cubic AlPtHfLi (F-43m) by r2SCAN -> formation enthalpy -0.97 eV per atom
orthorhombic Ru2V (Immm), on the lattice of VNi2 by HSE06 (remark: without LO-TO splitting) -> top zone-centre optical mode 348 cm⁻¹